Calculated properties

Calculations on La at the Hf position adjacent to P at the Si position in zircon-type hafnium silicate (q = -2, point group C1) with RPBE at r2SCAN's lattice yield a mean distance from P to 3 O neighbours (for the defect's P) of 1.579 Å.